Pt2BiSbAs2 (P21); TPSS; reflectance at 589 nm: 58.43 %; extinction coefficient at 589 nm: 3.562; refractive index at 193 nm: 1.333; extinction coefficient at 193 nm: 2.330
BaSO4 (Pnma), (001) surface, 3.6 Å film; r2SCAN; surface energy: 0.4 J/m²
CuNi4 (1 1 0) (I4/m), t_film = 3.9 Å; PET-OMat-S (machine-learned potential); surface energy: 2.6 J/m²
Au3Pt12V (P4/mmm), neutral platinum vacancy (site 1 of 5), 32-atom cell, chemical potentials of the pure elements; PET-MAD-S 1.6 (machine-learned potential); defect formation energy: 1.4 eV
Fe6Cr2MoMn3 (Immm); r2SCAN (remark: doubtful); volume: 12 Å³ per atom
InCu2BS4 (I-4), antimony dopant on a sulfur site, 1 in every 20 substituted; AM05; calculated widest gap near the Fermi level: 0.694 eV; calculated gap between filled and empty levels: 0.000 eV
Zn2PdTi (1 1 0) (F-43m), t_film = 8.6 Å; r²SCAN+SOC; work function: 4.4 eV
YHBrI (P63mc), two-dimensional crystal, 1 layer thick; HISS (remark: doubtful); ionization potential: 7.0 eV
Zn6S2Se3Te (P-4m2), neutral zinc vacancy (site 3 of 3), periodic cell with 24 atoms; PBEsol (remark: doubtful); net spin moment of the cell: 0.467 μB; largest spin moment on one atom: 0.087 μB
ScSbSe2Te, two-dimensional crystal; PBEsol (remark: doubtful); electron affinity: 3.9 eV
NiAs-type MgTe (P63/mmc), As substituting for Mg, 1 in 24; r2SCAN; lattice constant a: 4.205 Å; lattice constant c: 6.892 Å; mean distance from the doped site to its 6 nearest neighbours: 2.963 Å; change in volume per atom: 0.251 %
IrTaTi2, (110) slab, thickness of about 9 Å, with substitution of the outermost Ir by Ni; PBEsol; density of states within about 0.2 eV of the Fermi level: 1.060 states/eV per atom
CuLa4O7 (C2/m), hafnium dopant on a lanthanum site (8-fold site), 8.33% Hf doping; r2SCAN; lattice constant a: 13.00 Å; lattice constant b: 4.084 Å; lattice constant c: 9.302 Å; change in volume per atom: -0.449 %
Hf2SSe3, neutral Se vacancy (site 2 of 3) in a sheet, 36-atom cell; HSE06; largest spin moment on one atom: 0.194 μB
Sr3AsSb (Pmmn); PBEsol; volume: 35 Å³ per atom
CoPtO2 (R-3m), sodium dopant on a cobalt site, 1 in every 7 substituted; r2SCAN (remark: doubtful); density of states within about 0.4 eV of the Fermi level: 0.417 states/eV per atom
CuZnF5 (C2/c), O substituting for F (site 1 of 3), 1 in 20; PBEsol (remark: not the ground state); density of states within about 0.4 eV of the Fermi level: 0.364 states/eV per atom; spin polarisation near the Fermi level: -1.99 %; net spin moment of the cell: 5.009 μB; largest spin moment on one atom: 0.782 μB
CaLaCuSe2Te (Cmcm), Pb substituting for Cu, 1 in 6; r²SCAN+rVV10; substitution energy: 2.4 eV
Pt3HfMg2 (10-10) (P-3m1), t_film = 7.9 Å; rev-vdW-DF2; work function: 4.1 eV
PdRu3Zr2Si3 (Amm2), neutral ruthenium vacancy (site 2 of 2), periodic cell with 36 atoms; r2SCAN; density of states within about 0.4 eV of the Fermi level: 0.489 states/eV per atom
Fe6Sn (C2/m); r2SCAN; volume: 13 Å³ per atom
TaHf2S2Se4 (P3m1), neutral tantalum vacancy, 36-atom cell, chemical potentials of the pure elements; r²SCAN+rVV10 (remark: doubtful: it includes the strain energy of another functional's geometry); defect formation energy: 3.2 eV
LaAcS4 (0 1 0) (Cm), t_film = 5.2 Å; r2SCAN; ionization potential: 5.2 eV
Si5C (P-3m1); r2SCAN; density of states within about 0.4 eV of the Fermi level: 0.082 states/eV per atom